Simulation summary

compound	case	theory	remark	electric quadrupole coupling constant C_Q of the O-17 nucleus [MHz]
amorphous InGaZnO4 of low density (4.75 g/cm³)	O atom (bonded to 1 In and 2 Ga at 1.85 to 2.10 Å), defect-free, quenched sample 1	r2SCAN with semicore states	such values missed their lab check; a learned potential made the glass	6.05